{"formula": "the aqueous cleavage of the Si-Si bond of Si(SiH3)2(OH)-SiH3 (a cluster model of silicon) by HF", "case": "2 further explicit waters, etchant at 1 mol/L, associative path", "xc": "ωB97M-V/C-PCM//B3LYP-D4", "remark": "this method missed its lab check", "Gibbs free energy of association of the separated reactants into the reactant complex at 25 °C [kJ mol⁻¹]": 24.3, "Gibbs activation energy ΔG‡ of TS1 measured from the separate reactants (2 H transfers with formation of the Si-F bond, 25 °C) [kJ mol⁻¹]": 82.5, "ΔG(INT) vs. separated reactants (adduct, 25 °C) [kJ mol⁻¹]": 79.8, "Gibbs energy at 25 °C of the second activated complex (Si–Si bond scission and 2 hydrogen transfers) taking the separated reactants as zero [kJ mol⁻¹]": 120.6, "ΔG(separated reactants → product complex) at 25 °C [kJ mol⁻¹]": -83.7}
{"formula": "reaction of the F⁻ anion with B(OH)₂–NHSiH₃ (model compound for SiBN) that cleaves the B–N linkage in water", "case": "with 3 extra explicit water molecules and 1 M etchant, via an associative route", "xc": "LC-ωPBE-D3(BJ)/SMD//B3LYP-D4", "remark": "this method missed its lab check", "Gibbs free energy of association of the separated reactants into the reactant complex at 25 °C [kJ mol⁻¹]": 25.7, "ΔG of TS1 for B-F bond formation at 25 °C with respect to the separate reactants [kJ mol⁻¹]": 66.6, "G_rel of the 1st intermediate (adduct, T = 25 °C, referenced to separated reactants) [kJ mol⁻¹]": 47.9, "Gibbs free energy change from the separated reactants to the second intermediate, an adduct, at 25 °C [kJ mol⁻¹]": 71.1, "ΔG(separated reactants → H-transfer TS3) at 25 °C [kJ mol⁻¹]": 71.7, "Gibbs energy of the third reaction intermediate (adduct) minus the summed Gibbs energies of the individual reactants at 25 °C [kJ mol⁻¹]": 67.2}
{"formula": "Ge-O bond breaking by H₂SO₄(aq) in GeO₂ modeled as a Ge(OH)₃-OGe(OH)₃ cluster", "case": "extra explicit H2O: 3, etchant: 1 mol/L, preassociated, mechanism: associative", "xc": "ωB97M-V/SMD//B3LYP-D4", "remark": "this method missed its lab check", "Gibbs free energy of association of the separated reactants into the reactant complex at 25 °C [kJ mol⁻¹]": 8.4, "Gibbs free energy of the first transition state (Ge-O bond formation and H transfer) relative to the separated reactants at 25 °C [kJ mol⁻¹]": 29.1, "G_rel of the 1st intermediate (adduct, T = 25 °C, referenced to separated reactants) [kJ mol⁻¹]": 8.4, "Gibbs free energy change from the separated reactants to the second intermediate, an adduct, at 25 °C [kJ mol⁻¹]": 28.6, "Gibbs energy of the third reaction intermediate (adduct) minus the summed Gibbs energies of the individual reactants at 25 °C [kJ mol⁻¹]": 34.0, "ΔG(separated reactants → product complex) at 25 °C [kJ mol⁻¹]": 21.3}
{"formula": "breaking of the silicon-silicon bond in SiH₂(SiH₃)-SiH₃ (a molecular model of silicon) by the OH⁻ ion in water", "case": "with 3 extra explicit water molecules and 1 M etchant, via an associative route", "xc": "PBE0-D3(BJ)/SMD//B3LYP-D4", "remark": "this method missed its lab check", "Gibbs free energy of association of the separated reactants into the reactant complex at 25 °C [kJ mol⁻¹]": 32.9, "ΔG of TS1 for Si-O bond formation at 25 °C with respect to the separate reactants [kJ mol⁻¹]": 52.3, "G_rel of the 1st intermediate (adduct, T = 25 °C, referenced to separated reactants) [kJ mol⁻¹]": 40.2, "Gibbs free energy of TS2 (Si–Si bond cleavage) relative to the separated reactants at 25 °C [kJ mol⁻¹]": 58.5, "ΔG of the second intermediate vs. separated reactants (bond broken, new group bound to the center, 25 °C) [kJ mol⁻¹]": 45.0, "ΔG(separated reactants → product complex) at 25 °C [kJ mol⁻¹]": -43.3}
{"formula": "H₃O⁺-assisted cleavage of the Si–N bond by HF in water for the Si(NH₂)₃-NHCH₃ cluster model of SiCN", "case": "extra explicit H2O: 3, etchant: 1 mol/L, preassociated, mechanism: associative", "xc": "LC-ωPBE-D3(BJ)/SMD//B3LYP-D4", "remark": "this method missed its lab check", "Gibbs free energy of association of the separated reactants into the reactant complex at 25 °C [kJ mol⁻¹]": -61.0, "ΔG of TS1 for Si-O bond formation at 25 °C with respect to the separate reactants [kJ mol⁻¹]": -44.3, "G_rel of the 1st intermediate (adduct, T = 25 °C, referenced to separated reactants) [kJ mol⁻¹]": -89.3, "free energy at 25 °C of the second activated complex (3 hydrogen transfers) relative to the sum of the individual reactant free energies [kJ mol⁻¹]": -75.9, "Gibbs free energy change from the separated reactants to the second intermediate, an adduct, at 25 °C [kJ mol⁻¹]": -110.4, "Gibbs free energy of TS3 (2 H transfers) relative to the separated reactants at 25 °C [kJ mol⁻¹]": -102.8}
{"formula": "the aqueous cleavage of the Ta-O bond of TaO(OH)2-OTaO(OH)2 (a cluster model of Ta2O5) by oxalic acid", "case": "3 further explicit waters, etchant at 1 mol/L", "xc": "ωB97M-V/SMD//B3LYP-D4", "remark": "this method missed its lab check; includes the metal's uptake of water; the metal may hold too few waters; forms with a further bridge, which can be much lower, were left out", "Gibbs free energy of association of the separated reactants into the reactant complex at 25 °C [kJ mol⁻¹]": -62.7, "ΔG(separated reactants → product complex) at 25 °C [kJ mol⁻¹]": -96.1}
{"formula": "the aqueous cleavage of the In-O bond of In(OH)2(H2O)-OGa(OH)2(H2O) (a cluster model of an oxide of In, Ga, Zn or Sn, such as IGZO or ITO) by HCl", "case": "3 further explicit waters, etchant at 1 mol/L, its parts already together, a path on which the metal first binds the new group", "xc": "LC-ωPBE-D3(BJ)/SMD//B3LYP-D4", "remark": "this method missed its lab check; includes the metal's uptake of water; the metal may hold too few waters; forms with a further bridge, which can be much lower, were left out", "Gibbs free energy of association of the separated reactants into the reactant complex at 25 °C [kJ mol⁻¹]": -89.9, "ΔG of TS1 for In-Cl bond formation at 25 °C with respect to the separate reactants [kJ mol⁻¹]": -50.3, "free energy at 25 °C of the intermediate with the bond unbroken and a new non-aqua ligand on the metal centre, relative to the isolated reactants [kJ mol⁻¹]": -107.3, "Gibbs energy at 25 °C of the second transition state, where the indium–oxygen bond breaks, referenced to infinitely separated reactants [kJ mol⁻¹]": -73.7, "ΔG(separated reactants → product complex) at 25 °C [kJ mol⁻¹]": -81.3}
{"formula": "HF-mediated Si–N bond breaking with H₃O⁺ participation in the Si(NH₂)(OH)₂-NHSiH₃ cluster model of SiN_x in aqueous media", "case": "extra explicit H2O: 3, etchant: 1 mol/L, preassociated, mechanism: associative", "xc": "PBE0-D3(BJ)/SMD//B3LYP-D4", "remark": "this method missed its lab check", "Gibbs free energy of association of the separated reactants into the reactant complex at 25 °C [kJ mol⁻¹]": -23.6, "ΔG of TS1 for Si-F bond formation at 25 °C with respect to the separate reactants [kJ mol⁻¹]": -5.1, "G_rel of the 1st intermediate (adduct, T = 25 °C, referenced to separated reactants) [kJ mol⁻¹]": -52.6, "relative free energy of the second transition structure (H transfer) at 25 °C, with the sum of the isolated reactants set to zero [kJ mol⁻¹]": -49.3, "Gibbs free energy change from the separated reactants to the second intermediate, an adduct, at 25 °C [kJ mol⁻¹]": -69.0, "ΔG(separated reactants → product complex) at 25 °C [kJ mol⁻¹]": -109.4}
{"formula": "the aqueous cleavage of the Ge-Si bond of GeHF2-SiH3 (a cluster model of SiGe) by HF", "case": "3 further explicit waters, etchant at 1 mol/L, direct path with no adduct", "xc": "r2SCAN-D4/SMD//B3LYP-D4", "remark": "this method missed its lab check", "Gibbs free energy of association of the separated reactants into the reactant complex at 25 °C [kJ mol⁻¹]": 18.2, "G(TS) − G(separated reactants) for Ge–F bond making, Ge–Si bond breaking and 3 H transfers at 25 °C [kJ mol⁻¹]": 160.0, "ΔG(separated reactants → product complex) at 25 °C [kJ mol⁻¹]": -7.0}
{"formula": "H₃O⁺-assisted cleavage of the In–N bond by HF in water for the In(OH)₂(H₂O)-NHIn(OH)₂(H₂O) cluster model of InN", "case": "pathway with the new ligand coordinating to the metal first, 3 additional explicit waters, preformed etchant complex at 1 mol/L", "xc": "LC-ωPBE-D3(BJ)/SMD//B3LYP-D4", "remark": "this method missed its lab check; includes the metal's uptake of water; the metal may hold too few waters; forms with a further bridge, which can be much lower, were left out", "Gibbs free energy of association of the separated reactants into the reactant complex at 25 °C [kJ mol⁻¹]": -110.7, "ΔG of TS1 for In-F bond formation at 25 °C with respect to the separate reactants [kJ mol⁻¹]": -84.7, "free energy at 25 °C of the intermediate with the bond unbroken and a new non-aqua ligand on the metal centre, relative to the isolated reactants [kJ mol⁻¹]": -117.7, "free energy of the second transition state (In–N bond breaking and hydrogen transfer) with respect to the isolated reactants at 25 °C [kJ mol⁻¹]": -48.0, "ΔG(separated reactants → product complex) at 25 °C [kJ mol⁻¹]": -115.0}
{"formula": "Si–N bond cleavage in the silicon nitride cluster model Si(NH₂)₃-NH₂ by F⁻ with NH₄⁺ in aqueous solution", "case": "extra explicit H2O: 3, etchant: 1 mol/L, preassociated, mechanism: associative", "xc": "LC-ωPBE-D3(BJ)/SMD//B3LYP-D4", "remark": "this method missed its lab check", "Gibbs free energy of association of the separated reactants into the reactant complex at 25 °C [kJ mol⁻¹]": 17.3, "ΔG of TS1 for Si-F bond formation at 25 °C with respect to the separate reactants [kJ mol⁻¹]": 41.2, "G_rel of the 1st intermediate (adduct, T = 25 °C, referenced to separated reactants) [kJ mol⁻¹]": -11.4, "Gibbs free energy change from the separated reactants to the second intermediate, an adduct, at 25 °C [kJ mol⁻¹]": -10.3, "Gibbs energy at 25 °C of the second transition state, where the silicon–nitrogen bond breaks, referenced to infinitely separated reactants [kJ mol⁻¹]": 8.7, "ΔG(separated reactants → product complex) at 25 °C [kJ mol⁻¹]": -47.7}
{"formula": "the aqueous cleavage of the Si-O bond of Si(OH)3-OSn(OH)3 (a cluster model of a silicate of Sn) by H3PO4", "case": "3 further explicit waters, etchant at 1 mol/L, associative path", "xc": "ωB97M-V/C-PCM//B3LYP-D4", "remark": "this method missed its lab check; includes the metal's uptake of water; the metal may hold too few waters; forms with a further bridge, which can be much lower, were left out", "Gibbs free energy of association of the separated reactants into the reactant complex at 25 °C [kJ mol⁻¹]": -42.2, "ΔG of TS1 for Si-O bond formation at 25 °C with respect to the separate reactants [kJ mol⁻¹]": -7.7, "G_rel of the 1st intermediate (adduct, T = 25 °C, referenced to separated reactants) [kJ mol⁻¹]": -16.5, "relative free energy of the second transition structure (H transfer) at 25 °C, with the sum of the isolated reactants set to zero [kJ mol⁻¹]": -2.6, "Gibbs free energy change from the separated reactants to the second intermediate, an adduct, at 25 °C [kJ mol⁻¹]": -9.8, "Gibbs energy of the third reaction intermediate (adduct) minus the summed Gibbs energies of the individual reactants at 25 °C [kJ mol⁻¹]": 7.7}
{"formula": "aqueous-phase hydrolysis of the Si-C linkage by H₃O⁺ in the SiF₃-CH₃ cluster representing a low-κ organosilicate dielectric", "case": "with 6 extra explicit water molecules and 1 M etchant, via an associative route", "xc": "r2SCAN-D4/SMD//B3LYP-D4", "remark": "this method missed its lab check; probably too high, as the hydronium must stay beside the bond", "Gibbs free energy of association of the separated reactants into the reactant complex at 25 °C [kJ mol⁻¹]": 27.0, "Gibbs free energy of the first transition state (Si-O bond formation and H transfer) relative to the separated reactants at 25 °C [kJ mol⁻¹]": 48.5, "ΔG(INT) vs. separated reactants (adduct, 25 °C) [kJ mol⁻¹]": 45.1, "ΔG_TS2 relative to the free reactants (Si-C breaking with H transfer, T = 25 °C) [kJ mol⁻¹]": 138.2, "ΔG(separated reactants → product complex) at 25 °C [kJ mol⁻¹]": -61.9}
{"formula": "wet-etch step in which aqueous HF₂⁻ breaks the Si-Sn bond of the SiGeSn cluster model Si(OH)₃-SnH₃", "case": "with 3 extra explicit water molecules and 1 M etchant, via an associative route", "xc": "ωB97M-V/SMD//B3LYP-D4", "remark": "this method missed its lab check", "Gibbs free energy of association of the separated reactants into the reactant complex at 25 °C [kJ mol⁻¹]": 7.8, "ΔG of TS1 for Si-F bond formation at 25 °C with respect to the separate reactants [kJ mol⁻¹]": 38.5, "G_rel of the 1st intermediate (adduct, T = 25 °C, referenced to separated reactants) [kJ mol⁻¹]": 22.2, "ΔG of the second intermediate vs. separated reactants (bond broken, new group bound to the center, 25 °C) [kJ mol⁻¹]": -25.1, "ΔG(separated reactants → H-transfer TS3) at 25 °C [kJ mol⁻¹]": -15.8, "ΔG(separated reactants → product complex) at 25 °C [kJ mol⁻¹]": -93.6}
{"formula": "the aqueous cleavage of the Si-C bond of SiF3-CH3 (a cluster model of a low-k organosilicate) by HF2⁻", "case": "3 further explicit waters, etchant at 1 mol/L, associative path", "xc": "LC-ωPBE-D3(BJ)/SMD//B3LYP-D4", "remark": "this method missed its lab check", "Gibbs free energy of association of the separated reactants into the reactant complex at 25 °C [kJ mol⁻¹]": 28.5, "ΔG of TS1 for Si-F bond formation at 25 °C with respect to the separate reactants [kJ mol⁻¹]": 37.8, "G_rel of the 1st intermediate (adduct, T = 25 °C, referenced to separated reactants) [kJ mol⁻¹]": 15.9, "ΔG‡ of TS2 (Si–F bond making with H transfer, 25 °C) measured from the separated reactants [kJ mol⁻¹]": 42.2, "Gibbs free energy change from the separated reactants to the second intermediate, an adduct, at 25 °C [kJ mol⁻¹]": 40.6, "Gibbs energy of the third transition state relative to the separated reactants (Si-C breaks and 2 H transfers, 25 °C) [kJ/mol]": 117.5}
{"formula": "aqueous oxidation of the Ge-Ge bond of Ge(SiH3)2(OH)-GeH3 (a cluster model of SiGe) by peracetic acid", "case": "3 additional explicit water molecules, 1 M etchant, single-step oxidation", "xc": "ωB97M-V/SMD//B3LYP-D4", "remark": "this method missed its lab check", "Gibbs free energy of association of the separated reactants into the reactant complex at 25 °C [kJ mol⁻¹]": 17.7, "ΔG(separated reactants → product complex) at 25 °C [kJ mol⁻¹]": -352.8}
{"formula": "water attack on cluster-modeled GeO₂ (Ge(OH)F₂-OGe(OH)₃) with Ge-O bond rupture in aqueous solution", "case": "pure water, 3 explicit water molecules added, via the associative pathway", "xc": "ωB97M-V/C-PCM//B3LYP-D4", "remark": "this method missed its lab check", "Gibbs free energy of association of the separated reactants into the reactant complex at 25 °C [kJ mol⁻¹]": 9.3, "ΔG of TS1 for Ge-O bond formation at 25 °C with respect to the separate reactants [kJ mol⁻¹]": 5.5, "G_rel of the 1st intermediate (adduct, T = 25 °C, referenced to separated reactants) [kJ mol⁻¹]": 0.6, "ΔG_TS2 relative to the free reactants (Ge-O bond forming, T = 25 °C) [kJ mol⁻¹]": 3.4, "Gibbs free energy change from the separated reactants to the second intermediate, an adduct, at 25 °C [kJ mol⁻¹]": -13.8, "Gibbs energy of the third reaction intermediate (adduct) minus the summed Gibbs energies of the individual reactants at 25 °C [kJ mol⁻¹]": 10.4}
{"formula": "wet-etch step in which aqueous OH⁻ breaks the Si-O bond of the SiO₂ cluster model Si(OH)₂F-OSiH₃", "case": "with 2 extra explicit water molecules and 1 M etchant, via an associative route", "xc": "PBE0-D3(BJ)/SMD//B3LYP-D4", "remark": "this method missed its lab check", "Gibbs free energy of association of the separated reactants into the reactant complex at 25 °C [kJ mol⁻¹]": -37.9, "ΔG of TS1 for Si-O bond formation at 25 °C with respect to the separate reactants [kJ mol⁻¹]": 21.4, "ΔG(INT) vs. separated reactants (adduct, 25 °C) [kJ mol⁻¹]": -31.8, "Gibbs energy at 25 °C of the second transition state, where the silicon–oxygen bond breaks, referenced to infinitely separated reactants [kJ mol⁻¹]": -4.2, "ΔG(separated reactants → product complex) at 25 °C [kJ mol⁻¹]": -37.5}